First-principles data

LAK on r2SCAN geometries gives a Zn atom (bonded to 5 O; 3.71 Å from the defect) at interstitial H (charge +1; as a hydroxyl; nearest metals Zn at 2.3 Å, Zn at 2.5 Å, In at 2.7 Å, In at 2.7 Å and In at 2.7 Å) in amorphous oxide of In and Zn in the atomic ratio 1:2 (remark: such values missed their lab check; a learned potential made the glass) a C_Q (e²qQ/h) of ⁶⁷Zn of -15.8 MHz. HSE06 on r2SCAN geometries predicts that a Zn atom (bonded to 4 O; 3.47 Å from the defect) at interstitial H (charge -1; as H on metal; nearest metals Zn at 1.7 Å, In at 1.9 Å, In at 2.8 Å, Zn at 2.8 Å and Zn at 2.9 Å) in amorphous oxide of In and Zn in the atomic ratio 1:5 (remark: such values missed their lab check; a learned potential made the glass; usually not the lowest form at this charge) has a C_Q (e²qQ/h) of ⁶⁷Zn of 26.9 MHz. r2SCAN predicts that a Zn atom (bonded to 4 O; 3.92 Å from the defect) at interstitial H (charge -1; as H on metal; nearest metals Zn at 1.6 Å, Zn at 1.7 Å, Zn at 3.1 Å, Zn at 3.5 Å and Ga at 3.5 Å) in amorphous oxide of Ga and Zn in the atomic ratio 1:5 (remark: such values missed their lab check; a learned potential made the glass; usually not the lowest form at this charge; includes a lasting rearrangement of the glass) has a C_Q (e²qQ/h) of ⁶⁷Zn of -32.0 MHz and an electric field gradient asymmetry parameter of 0.18. HSE06 on r2SCAN geometries predicts that a Zn atom (bonded to 4 O; 3.25 Å from the defect) at an O vacancy holding two H (charge 0; as two H on metals; the missing O was bonded to 2 In and 2 Zn; nearest metals In at 2.2 Å, In at 2.2 Å, Zn at 2.4 Å, Zn at 3.1 Å and Zn at 3.1 Å) in a-In–Ga–Zn–O with cation ratio In:Ga:Zn = 2:1:3 (remark: such values missed their lab check; a learned potential made the glass) has a C_Q (e²qQ/h) of ⁶⁷Zn of 30.5 MHz. LAK on r2SCAN geometries gives a Zn atom (bonded to 4 O; 3.51 Å from the defect) at an O vacancy with one H 2.5 Å away (charge -1; as H on metal; the missing O was bonded to 1 In and 3 Zn; the metals nearest to the vacant site are Zn at 1.5 Å, Zn at 1.7 Å, In at 2.1 Å, Zn at 2.1 Å and Zn at 3.1 Å) in amorphous In-Zn oxide (In:Zn = 1:3) (remark: such values missed their lab check; a learned potential made the glass; it may ionize in a larger cell; metals trap two of the electrons, and in HSE06 such forms are almost never as stable as charge +1) a C_Q (e²qQ/h) of ⁶⁷Zn of 19.9 MHz. HSE06 on r2SCAN geometries predicts that a Zn atom (bonded to 4 O at 1.90 to 2.01 Å) in a-In–Ga–Zn–O with cation ratio In:Ga:Zn = 1:1:2 (defect-free, melt-quenched sample 7) (remark: such values missed their lab check; a learned potential made the glass) has a C_Q (e²qQ/h) of ⁶⁷Zn of 13.3 MHz. LAK on r2SCAN geometries gives a Zn atom (bonded to 4 O; 2.74 Å from the defect) at interstitial H (charge +1; as a hydroxyl; nearest metals Ga at 2.3 Å, Zn at 2.3 Å, Zn at 2.7 Å, Ga at 2.8 Å and In at 3.0 Å) in low-density a-InGaZnO4 (ρ = 5.53 g/cm³) (remark: such values missed their lab check; a learned potential made the glass; the sign means little, as η is near 1) a C_Q (e²qQ/h) of ⁶⁷Zn of -13.6 MHz. LAK on r2SCAN geometries gives a Zn atom (bonded to 4 O; 3.86 Å from the defect) at an O vacancy holding one H (charge -1; as H on metal; the missing O was bonded to 2 Ga and 1 Zn; nearest metals Zn at 1.8 Å, Ga at 1.9 Å, Ga at 2.1 Å, Zn at 2.7 Å and Ga at 3.4 Å) in amorphous oxide of Ga and Zn in the atomic ratio 1:2 (remark: such values missed their lab check; a learned potential made the glass; metals trap two of the electrons, and in HSE06 such forms are almost never as stable as charge +1) a C_Q (e²qQ/h) of ⁶⁷Zn of 18.5 MHz. HSE06 on r2SCAN geometries predicts that a Zn atom (bonded to 4 O at 1.85 to 2.10 Å) in amorphous Ga-Zn oxide (Ga:Zn = 1:1) (defect-free, quenched sample 3) (remark: such values missed their lab check; a learned potential made the glass) has a C_Q (e²qQ/h) of ⁶⁷Zn of 29.1 MHz. LAK on r2SCAN geometries predicts that a Zn atom (bonded to 5 O; to 4 O without the defect; 3.74 Å from the defect) at an O vacancy holding one H (charge +1; as H on metal; the missing O was bonded to 1 Ga and 3 Zn; nearest metals Ga at 1.7 Å, Zn at 2.0 Å, Zn at 2.1 Å, Zn at 2.6 Å and Zn at 3.4 Å) in a-In–Ga–Zn–O with cation ratio In:Ga:Zn = 1:3:6 (remark: such values missed their lab check; a learned potential made the glass) has a C_Q (e²qQ/h) of ⁶⁷Zn of 14.5 MHz. LAK on r2SCAN geometries gives a Zn atom (neighbours O at 2.05, 2.10, 2.10 and 2.23 Å; H at 1.70 Å; nearest metal Zn at 2.80 Å; 1.7 Å from the defect) at an O vacancy holding one H (charge -1; as H on metal; the missing O was bonded to 2 In and 1 Zn; nearest metals In at 1.4 Å, In at 2.0 Å, Zn at 3.1 Å, Zn at 3.2 Å and In at 3.7 Å) in amorphous oxide of In and Zn in the atomic ratio 2:1 (remark: such values missed their lab check; a learned potential made the glass; metals trap two of the electrons, and in HSE06 such forms are almost never as stable as charge +1; includes a lasting rearrangement of the glass; the sign means little, as η is near 1) a C_Q (e²qQ/h) of ⁶⁷Zn of -9.6 MHz and an electric field gradient asymmetry parameter of 0.99. LAK on r2SCAN geometries predicts that a Zn atom (bonded to 4 O; 2.51 Å from the defect) at an O vacancy holding two H (charge +2; as one H on metal and a hydroxyl; the missing O was bonded to 2 Ga and 2 Zn; nearest metals Ga at 1.9 Å, Zn at 1.9 Å, Ga at 2.4 Å, Zn at 2.5 Å and Zn at 3.3 Å) in amorphous oxide of Ga and Zn in the atomic ratio 2:1 (remark: such values missed their lab check; a learned potential made the glass) has a C_Q (e²qQ/h) of ⁶⁷Zn of -21.0 MHz. HSE06 on r2SCAN geometries gives a Zn atom (bonded to 4 O; 2.54 Å from the defect) at an O vacancy holding two H (charge +2; as one H on metal and a hydroxyl; the missing O was bonded to 2 In and 1 Ga; nearest metals Ga at 1.8 Å, In at 2.3 Å, In at 2.4 Å, Zn at 3.4 Å and Zn at 3.7 Å) in a-In–Ga–Zn–O with cation ratio In:Ga:Zn = 5:1:6 (remark: such values missed their lab check; a learned potential made the glass) a C_Q (e²qQ/h) of ⁶⁷Zn of -10.6 MHz.